Calculated properties

HSE06 ΔSCF on r2SCAN geometries gives an O atom (of a hydroxyl; neighbours Zn at 1.99 Å (which has 4 O), In at 2.19 Å (4 O), In at 2.35 Å (6 O); H at 1.010 Å; 1.01 Å from the defect) at an O vacancy holding two H (charge +2; as one H on metal and a hydroxyl; the missing O was bonded to 2 In and 1 Zn; nearest metals Zn at 1.9 Å, In at 2.0 Å, In at 2.3 Å, In at 3.2 Å and In at 3.4 Å) in amorphous In-Zn oxide (In:Zn = 1:1) (remark: a learned potential made the glass; without the cell's charged background, about 0.2 eV higher per unit of positive charge) an O 1s core-level binding energy shift relative to the O average in the defect-free film of 1.45 eV.
r2SCAN+rVV10 predicts that the reaction Zr(hfac)2* + F* + Hhfac(g) → Zr(hfac)3* + HF(g) at the added Zr atom (originally bonded to 6 F) on β-ZrF4(100) carrying one extra ZrF4 formula unit (surface area of 1.54 nm² per cell) (remark: not checked against measurements; crowded by its periodic images) has a reaction energy of ligand uptake of -0.29 eV.
r2SCAN-D4//ωB97X-D3(BJ) predicts that the reactant complex of the gas-phase oxidative addition RhCl(PF3)2 + HCl → RhHCl2(PF3)2 (singlet) (remark: not checked against measurements) has a H_rel (298 K, separated reactants as zero) of -77.6 kJ mol⁻¹.
ωB97X-D3(BJ) predicts that gaseous MoO(HCOO)Cl3 has an electric dipole moment of 1.17 D.